## Sn2CSiO8 [Cmmm]
PBE results
calculated bandgap energy: 0.22 eV